{"formula": "decomposition of the PH adsorbate to H and P adatoms on ruthenium (0001)", "xc": "rev-vdW-DF2", "remark": "not checked against measurements", "reaction energy with each species adsorbed separately [eV]": -0.60}